DFT results

formation of the neutral aqueous complex [CoBr2(H2O)4] from [CoBr(H2O)5]⁺ and Br⁻ with release of H2O
functional: PBE0-D3(BJ)/SMD//B3LYP-D4 with 12 explicit outer waters
remark: the same calculation in ωB97M-V/SMD missed its lab check; the method's mean absolute error on like measurements is 3.3 log units
common logarithm of the equilibrium binding constant at 25 °C: -2.2

bare MgO(100), ordered monolayer of the amine C12H27N (R-NH2 → RNH2*, R = dodecyl), 4.55 molecules per nm², 2 per cell
functional: optB88-vdW on rev-vdW-DF2 geometries
remark: not checked against measurements
monolayer formation energy per molecule from the uncoated substrate and the vapor (negative values favorable): -2.05 eV

aqueous etching of the B–O linkage of the cluster BF2-OSi(OH)3, modelling borosilicate glass, by two HF molecules, 3 additional explicit water molecules, 1 M preassociated etchant, associative pathway
functional: r2SCAN-D4/SMD//B3LYP-D4
remark: this method missed its lab check; in ωB97M-V/SMD it lies below a neighboring minimum, so is no barrier from that side
relative Gibbs energy of TS2 (2 H transfers, 25 °C, separated reactants = 0): -34.5 kJ mol⁻¹

orthorhombic titanium disilicide in Cmcm, C(i) diffusion, highest saddle point along the three-dimensional migration path, C adjacent to 3 Si and 2 Ti
functional: r²SCAN
lower local-mode energy ħω_⊥ of carbon transverse to the path (frozen host): 46 meV
higher vibrational energy ħω of C perpendicular to the migration path (host atoms fixed): 98 meV

Al(CH3CH(CH2)CH3)(Me-amd) adsorbed on Al-terminated NiAl(100), Me-amd: N,N'-dimethylacetamidinate
functional: rev-vdW-DF2
d_max(C-N) within the adsorbate: 1.54 Å

rearranged form of amorphous Si3N4 with F and NH, one impact of a neutral 5 eV O atom, incident along the normal, on a line that passes 1.77 Å from H 0.7 Å above the top and 1.30 Å from N at the top, slab at 0 K
functional: r2SCAN molecular dynamics
remark: not checked against measurements; one trajectory, not a mean; a learned potential made the glass
relaxed depth d of the O that remains, measured down from the host's highest atom: -0.2 Å
number of slab bonds broken and not re-formed between the remaining atoms after relaxation: 1
number of bonds created between the surviving slab atoms after relaxation: 1

gas-phase dissociative ionization e⁻ + NbF5(SMe2) → NbF4(SMe2)⁺ + F + 2 e⁻
functional: r2SCAN-D4//ωB97X-D3(BJ)
remark: not checked against measurements
0 K thermochemical threshold energy: 12.37 eV

BP:Sn (F-43m, [Sn] = 2.7×10²¹ cm⁻³, 6.25% of the B sublattice), without spin-orbit coupling, periodic arrangement of neutral dopant atoms, undoped bulk r2SCAN cell dimensions
functional: r²SCAN
remark: the same calculation in HSE06 missed its lab check; the Fermi level is uncertain
Fermi energy EF above the valence-band maximum (VBM): 1.604 eV

amorphous indium-gallium oxide (1:1 In:Ga), In atom (neighbours O at 2.09, 2.11, 2.11 and 2.14 Å; H at 1.99 Å; nearest metal In at 3.14 Å; 1.99 Å from the defect) at an O vacancy holding one H (charge 0; as H on metal; the missing O was bonded to 1 In and 2 Ga; nearest metals In at 2.1 Å, Ga at 2.1 Å, Ga at 2.2 Å, Ga at 3.1 Å and In at 3.4 Å)
functional: LAK on r2SCAN geometries
remark: not checked against measurements; a learned potential made the glass; the isotropic part lacks core polarization; this form is never the stable one in HSE06
A_iso(¹¹⁵In): 63.0 MHz
smallest-magnitude principal value of the ¹¹⁵In hyperfine tensor: 56.0 MHz
principal ¹¹⁵In hyperfine coupling constant of intermediate magnitude: 57.0 MHz
largest-magnitude principal value of the ¹¹⁵In hyperfine tensor: 76.0 MHz

surface reaction HCOOH* → HCOO* + H* over Ru(0001) at a chd coverage of 1.9 per nm², 1.59 nm² cell, chd: 1,3-cyclohexadiene
functional: rev-vdW-DF2
remark: this method missed its lab check on clean surfaces' barriers; the clean surface's cell may differ in width
change in transition-state energy from the clean surface, with both energies relative to the gas: -0.11 eV

wurtzite gallium nitride, complex formed by a substitutional zinc impurity at the gallium site and a substitutional lithium impurity at the gallium site, spin state with total moment 2 μB for defect charge +1 and 1 μB for defect charge 0
functional: r²SCAN
remark: the spin is unsure; this method missed its lab check
E(+/0) - E_VBM: 0.07 eV
E_CBM - E(+/0): 2.30 eV

CH3F adsorbed on the Co/Si-terminated CoSi2(110) surface
functional: detailed balance with unit sticking on rev-vdW-DF2
remark: this method missed its lab check on binding energies
desorption rate constant at 200 °C, log10(k/s⁻¹): 12.1
desorption rate constant at 300 °C, log10(k/s⁻¹): 12.4
desorption rate constant at 400 °C, log10(k/s⁻¹): 12.6

low-density a-InGaZnO4 model with ρ = 5.53 g·cm⁻³, O atom (neighbours Ga at 1.90 Å (which has 5 O), In at 2.06 Å (5 O), In at 2.18 Å (6 O)), defect-free quenched configuration #6, spectral broadening 1 eV, measured ZnO peak used as the energy calibration standard
functional: r2SCAN with half a core hole
remark: such values missed their lab check; a learned potential made the glass
O K-edge onset energy (σ = 0.25 Mb): 531.05 eV
O K-edge XAS centroid (528–548 eV): 538.61 eV
O K-edge XAS peak position (1st of 2 peaks): 535.2 eV
O K-edge XAS peak position (peak 2 of 2): 539.3 eV

cubic silicon carbide in F-43m, interstitial Al at the Si core of the 90° Shockley partial, Burgers vector 1/6⟨112⟩, line along ⟨110⟩, glide plane (111), core structure: glide set, with the double-period reconstruction, one defect per 12.3 Å of line
functional: r²SCAN
nearest-neighbour distance of Al in the bulk, charge state +3: 1.89 Å
net charge on the aluminum atom from Löwdin population analysis, for the bulk defect with total charge +3: 0.89 e

amorphous In-Ga-Zn oxide (In:Ga:Zn = 3:1:1), O atom (neighbours Ga at 1.88 Å (which has 5 O), Ga at 2.00 Å (5 O), In at 2.17 Å (6 O)), defect-free, quenched sample 5, 1 eV broadening, energy scale calibrated to ZnO's measured peak
functional: r2SCAN with half a core hole
remark: not checked against measurements; a learned potential made the glass
peak absorption cross section at the oxygen K edge (1st peak out of 3): 1.43 Mb
O K-edge XAS peak cross-section (peak 2 of 3): 0.87 Mb
O K-edge NEXAFS cross section at the 3rd of 3 maxima: 0.89 Mb

the fourth transition state in the aqueous cleavage of the Ti-O bond of Ti(OH)3-OSi(OH)3 (a cluster model of a silicate of Ti) by H2O2 (keeping its O-O bond), 3 further explicit waters, etchant at 1 mol/L, a path on which the metal first binds the new group; at this point: H transfer
functional: ωB97M-V/SMD//B3LYP-D4
bond order (Wiberg) of the Ti–O linkage to the departing fragment: 0.38
IAO net charge q(Ti) of the central atom: 1.46 e
IAO-derived partial atomic charge on the O being displaced: -0.92 e

the gas-phase reaction Hf(CH3)2Cp2 + SiH3OSiOSiH3 → Hf(Si(CH3)(OSiH3)2)(CH3)Cp2, second reactant: a molecular model of a twofold Si, which is a silylene; surface modeled: silica
functional: ωB97X-D3(BJ)
Hf Hirshfeld charge (product): 0.44 e
Hirshfeld atomic charge of the silicon at the reaction centre in the product: 0.30 e

Cl on the O sublattice in amorphous HfO2/amorphous SiO2 between TiN(001) electrodes with 1.7 excess O per square nanometre, 11.3 Å from the electrode's outer plane at interface 1 (with the amorphous HfO2) and 0.9 Å from the boundary between the oxides, in the amorphous HfO2, at a site bonded to 3 Hf, 8.6×10¹³ per cm²
functional: HSE06
remark: one site in one model; another charge is nearly as low
formal charge state of the defect at the electrode's EF: 0.00 e
Bader electron transfer from the defect to the electrode: -0.03
distance from the Cl atom to its nearest bonded neighbour, Hf: 2.600 Å
qB(Cl), the net Bader charge: -0.74 e

amorphous indium-zinc oxide (1:5 In:Zn), Zn atom (bonded to 4 O; 2.52 Å from the defect) at interstitial H (charge -1; as H on metal; nearest metals Zn at 1.6 Å, Zn at 1.7 Å, Zn at 2.4 Å, Zn at 2.5 Å and In at 3.1 Å)
functional: r²SCAN
remark: such values missed their lab check; a learned potential made the glass; usually not the lowest form at this charge
⁶⁷Zn quadrupolar coupling constant C_Q: 25.5 MHz
EFG tensor asymmetry: 0.53

amorphous indium-zinc oxide (5:1 In:Zn), O atom (bonded to 4 In; 2.67 Å from the defect) at an O vacancy (charge 0; the missing O was bonded to 3 In; nearest metals In at 2.3 Å, In at 2.3 Å, In at 2.4 Å, In at 2.8 Å and In at 3.2 Å)
functional: LAK on r2SCAN geometries
remark: such values missed their lab check; a learned potential made the glass
¹⁷O quadrupole coupling C_Q (eQV_zz/h): 3.33 MHz

reaction MoHCp(CO)3* → MoH(CO)3* + (Cp)* on Mo(110) precovered with 9.1 NH per nm², periodic surface cell of 1.75 square nanometres
functional: harmonic transition-state theory on RPBE//rev-vdW-DF2
remark: an adsorbed state may be short-lived; it may split as it lands; the layer has a lower arrangement that the search missed; the barrier may be far too high, as the path may not begin at the reactant's lowest pose; only an estimate, as no saddle converged; may be too fast, as any rise to the separated fragments isn't counted
log10(kf/s⁻¹) at 200 °C: -14.7
log10(kf/s⁻¹) at 300 °C: -9.5
log10(kf/s⁻¹) at 400 °C: -5.8

hydroxylated m-HfO2(001) slab with 7.6 bridge-bonded OH per nm² of surface, Si atom (bonded to 4 Cl, and to O of the surface) of intact adsorbed SiCl4, adsorption density 0.95 nm⁻²
functional: PBEsol ΔSCF on r2SCAN+rVV10 geometries
remark: its lab check passed, but had no case like this
Si 2p3/2 core ionization energy (relative to the vacuum level of the surface with no adsorbate, calibrated using one experimental peak): 108.35 eV

(101) surface of α-cristobalite SiO2 with 4.9 Q³ silanols/nm², band of the symmetric N-C stretch of CH3 bonded to N (2 modes per cell) at the reacting site after the step O-H* + Mo(NMe2)4 → O-Mo(NMe2)3* + HNMe2, slab model with a cell area of 1.6 nm²
functional: PBEsol
remark: not checked against measurements; the product may have lower forms; rough, from few k-points
in-plane infrared intensity Ix + Iy per cell: 55 km/mol

cubic ordered In0.25Al0.75As in P-43m, substitutional chromium impurity at the aluminum site, ordered alloy
functional: HSE06
remark: a charge may not be stable; this method missed its lab check
max. stable charge state q: 1 e
lowest stable charge state: -2 e